crystal; symmetry; system; functional; remark; enthalpy of formation [eV/atom]; observed
NiCoFe2B4; Pmm2; 1/1 superlattice; GGA-PBE; doubtful: it includes the strain energy of another functional's geometry; -0.36; -
PbSiSnGe; Pm; 1/1 superlattice; PET-OMAD-S (machine-learned potential); -; 0.24; -
VTaC2; Imm2; -; revPBE; doubtful: it includes the strain energy of another functional's geometry; -0.15; -
Zn2Cu2YCeP4; Pc; 2/2 superlattice; GGA-PBE; -; -0.77; -
ordered W0.5Mo0.5SeS; P-6m2; 2/2 superlattice; PBE+D3(BJ); -; -0.80; -
Sn2Si2CGe3; Pmm2; -; GGA-PBEsol; -; 0.26; -
V4C2AsP; P-3m1; 2/2 superlattice; GGA-PBEsol; -; -0.71; -
Hf2CN; C2/m; -; r²SCAN; -; -1.59; -
AlGa2BN2As2; Pm; 1/1 superlattice; r²SCAN; doubtful: it includes the strain energy of another functional's geometry; -0.28; -
ordered Mo0.5W0.5N; P-6m2; 2/2 superlattice; PET-OMat-S (machine-learned potential); -; -0.38; -
HgZnSeS; R3m; 1 + 1 superlattice; MACE-MPA-0 (machine-learned potential); -; -0.41; -
Mg2ZnCdO4; P-4m2; 2 + 2 superlattice; GGA-PBEsol; -; -1.96; -
ordered ZnTe0.25S0.25Se0.5; P3m1; 1/1 superlattice; LDA; -; -0.62; -
lanthanum digermanide; P6/mmm; -; PET-OMat-S (machine-learned potential); -; -0.67; -
ordered Hg0.5Zn0.5Se; R3m; -; LDA; -; -0.41; -
AlInNSb; P3m1; -; GGA-PBE; -; 0.02; -
ordered Zn0.5Cd0.5Se0.5Te0.5; P3m1; 3/3 superlattice; PET-OMat-S (machine-learned potential); -; -0.54; -
ordered PbSnSe0.5S0.5Te; Pm; 2/2 superlattice; MACE-MPA-0 (machine-learned potential); -; -0.42; -
V2NbHfTa2C4; Pm; 1/1 superlattice; AM05; doubtful: it includes the strain energy of another functional's geometry; -0.59; -
molybdenum trioxide; Pm-3m; -; LAK; -; -2.06; MoO3 (orthorhombic, Pnma): formation enthalpy = -745 kJ/mol (298 K)
CuNiMn2Sb2; P-4m2; -; SevenNet-0 (machine-learned potential); -; -0.06; -
WZrSSe3; P3m1; 4/4 superlattice; rVV10; -; -0.83; -
Co3N; P6322; -; GGA-PBEsol; doubtful; -0.05; -
ordered MgS0.5Te0.25Se0.25; R3m; 1/1 superlattice; SevenNet-0 (machine-learned potential); -; -1.21; -
Ni2RuPdGe2Si2; Pm; 1/1 superlattice; LDA; doubtful: it includes the strain energy of another functional's geometry; -0.48; -
ordered Hf0.5Ti0.5Si; P2_1/m; -; r²SCAN; -; -0.81; -
Al3PSb2; Imm2; -; GGA-PBEsol; -; -0.24; -
HfSTe; -; nanosheet; SevenNet-l3i5 (machine-learned potential); doubtful: it includes the strain energy of another functional's geometry; -1.20; -
tungsten ditelluride; -; nanosheet; GGA-PBEsol; doubtful: it includes the strain energy of another functional's geometry; -0.07; -
zirconium disulfide; -; nanosheet; PET-OMat-S+D3(BJ) (machine-learned potential); -; -1.57; -
Cu2Ni2RhCo; Pmm2; 2/2 superlattice; GGA-PBEsol; -; 0.10; -
NbZrN2; P4/mmm; -; WC; doubtful: it includes the strain energy of another functional's geometry; -1.78; -